Simulation summary

Calculations on Na2ZnSnS4 (I-42m) with HSE06 yield an average volume per atom of 25.0 Å³/atom.
Calculations on Al4N3P (P-43m, cubic) (ε_biax = +1.5% in the (001) plane) with LDA yield an average volume per atom of 12.5 Å³/atom.
Calculations on CaHfPt2Sn (I-4m2) with PET-OMat-S (machine-learned potential) yield an average volume per atom of 22.4 Å³/atom.
With r2SCAN, we obtain for ordered In0.8Al0.2N (Imm2, orthorhombic) an average volume per atom of 14.4 Å³/atom.
Calculations on Heusler TaNi2Al with optB88-vdW yield an average volume per atom of 13.3 Å³/atom.
With r2SCAN+SOC, we obtain for Y2ScPt6Pd3 (C2/m) an average volume per atom of 16.7 Å³/atom.
With PBEsol, we obtain for Pd9AlIn2 (Immm, orthorhombic) an average volume per atom of 15.2 Å³/atom.
With SevenNet-l3i5 (machine-learned potential), we obtain for VTiCN (R-3m, rhombohedral) an average volume per atom of 9.3 Å³/atom.